Calculated properties

[r2SCAN+rVV10] UMg2Tl2S6 in No. 12: mean Bader charge (Tl) = 0.65 e, mean Bader charge (Mg) = 1.70 e, mean Bader charge (U) = 2.18 e, mean Bader charge (S) = -1.15 e
[DFT (r2SCAN)] PrAuSn in P63/mmc: mean Bader charge (Pr) = 1.61 e, mean Bader charge (Au) = -1.18 e, mean Bader charge (Sn) = -0.43 e
[DFT (r2SCAN)] PtRh2W in No. 40: mean Bader charge (W) = 1.22 e, mean Bader charge (Rh) = -0.29 e, mean Bader charge (Pt) = -0.65 e
[DFT (r2SCAN)] Zn2Pd2LaBa in No. 164: mean Bader charge (Ba) = 1.23 e, mean Bader charge (La) = 1.49 e, mean Bader charge (Pd) = -1.15 e, mean Bader charge (Zn) = -0.20 e
[DFT (r2SCAN)] Ti3GeN in No. 63: mean Bader charge (Ti) = 1.24 e, mean Bader charge (Ge) = -1.81 e, mean Bader charge (N) = -1.92 e
[r2SCAN+rVV10] C16H11Cl4CsO6 in No. 2: mean Bader charge (Cs) = 0.92 e, mean Bader charge (H) = 0.13 e, mean Bader charge (C) = 0.38 e, mean Bader charge (O) = -1.23 e, mean Bader charge (Cl) = -0.25 e
[r2SCAN+rVV10] CsCd2ScBr8 in C2/m: mean Bader charge (Cs) = 0.87 e, mean Bader charge (Cd) = 1.04 e, mean Bader charge (Sc) = 1.93 e, mean Bader charge (Br) = -0.61 e
[r2SCAN+U] Ba2NiPtO6 in Fm-3m: mean Bader charge (Ba) = 1.60 e, mean Bader charge (Ni) = 1.43 e, mean Bader charge (Pt) = 1.91 e, mean Bader charge (O) = -1.09 e
[DFT (r2SCAN)] AlAu4Ag2Ba2 in No. 139: mean Bader charge (Ba) = 1.36 e, mean Bader charge (Ag) = -0.28 e, mean Bader charge (Au) = -0.95 e, mean Bader charge (Al) = 1.63 e
[DFT (r2SCAN)] GaTi2ScC in No. 123: mean Bader charge (Sc) = 1.52 e, mean Bader charge (Ti) = 1.31 e, mean Bader charge (Ga) = -1.80 e, mean Bader charge (C) = -2.34 e
[r2SCAN+U] MnAgNa2Cl5 in No. 36: mean Bader charge (Na) = 0.89 e, mean Bader charge (Ag) = 0.60 e, mean Bader charge (Mn) = 1.45 e, mean Bader charge (Cl) = -0.77 e
[r2SCAN+rVV10] Nb6TeSe2 in C2/m: mean Bader charge (Nb) = 0.44 e, mean Bader charge (Te) = -0.69 e, mean Bader charge (Se) = -0.98 e
[r2SCAN+U] V6O11F in No. 5: mean Bader charge (V) = 2.20 e, mean Bader charge (O) = -1.13 e, mean Bader charge (F) = -0.77 e
[DFT (r2SCAN)] YCuAl in Pnma: mean Bader charge (Y) = 1.59 e, mean Bader charge (Cu) = -1.84 e, mean Bader charge (Al) = 0.24 e
[DFT (r2SCAN)] AmCm3(PO4)4 in Cm: mean Bader charge (Am) = 2.25 e, mean Bader charge (Cm) = 2.26 e, mean Bader charge (P) = 3.88 e, mean Bader charge (O) = -1.53 e
[r2SCAN+U] GaCoBi2O6 in No. 8: mean Bader charge (Bi) = 1.95 e, mean Bader charge (Co) = 1.66 e, mean Bader charge (Ga) = 1.95 e, mean Bader charge (O) = -1.25 e
[DFT (r2SCAN)] Li3HoEr2Se6 in C2/m: mean Bader charge (Li) = 0.91 e, mean Bader charge (Ho) = 1.89 e, mean Bader charge (Er) = 1.90 e, mean Bader charge (Se) = -1.40 e
[DFT (r2SCAN)] PtNi in No. 129: mean Bader charge (Ni) = 0.24 e, mean Bader charge (Pt) = -0.24 e
[DFT (r2SCAN)] Ru3LaBa4O12 in No. 8: mean Bader charge (Ba) = 1.62 e, mean Bader charge (La) = 2.10 e, mean Bader charge (Ru) = 1.84 e, mean Bader charge (O) = -1.18 e
[DFT (r2SCAN)] Zn3Ag2Pt in No. 65: mean Bader charge (Pt) = -0.95 e, mean Bader charge (Ag) = -0.21 e, mean Bader charge (Zn) = 0.45 e
[DFT (r2SCAN)] Pr6N3S4Br in No. 62: mean Bader charge (Pr) = 1.92 e, mean Bader charge (N) = -1.75 e, mean Bader charge (S) = -1.38 e, mean Bader charge (Br) = -0.77 e
[DFT (r2SCAN)] Zn3Mo3C in No. 227: mean Bader charge (Mo) = 0.70 e, mean Bader charge (Zn) = -0.18 e, mean Bader charge (C) = -1.57 e
[DFT (r2SCAN)] Ti4GeN2S in No. 187: mean Bader charge (Ti) = 1.56 e, mean Bader charge (Ge) = -1.09 e, mean Bader charge (N) = -1.91 e, mean Bader charge (S) = -1.33 e
[DFT (r2SCAN)] MoCoZn in I4mm: mean Bader charge (Mo) = 0.33 e, mean Bader charge (Co) = -0.26 e, mean Bader charge (Zn) = -0.08 e